We ran RPBE on rescaled r²SCAN geometries on P trapped at a vacancy of O in RuO2 in P42/mnm (remark: not checked against measurements; run without spin, though r2SCAN would give the crystal moments) and found that its log₁₀ c_v for 50% P trapping at 100 °C (c_v in vacancies per host atom) is -22.7, its log₁₀ c_v for 50% P trapping at 400 °C (c_v in vacancies per host atom) is -12.7 and its log₁₀ c_v for 50% P trapping at 800 °C (c_v in vacancies per host atom) is -8.0.

When P trapped at a vacancy of C in TaC in Fm-3m is calculated with PBEsol on rescaled r²SCAN geometries (remark: not checked against measurements; the small cell strains the interstitial, raising its energy), the log₁₀ c_v for 50% P trapping at 100 °C (c_v in vacancies per host atom) is -70.1, the log₁₀ c_v for 50% P trapping at 400 °C (c_v in vacancies per host atom) is -38.4 and the log₁₀ c_v for 50% P trapping at 800 °C (c_v in vacancies per host atom) is -23.7.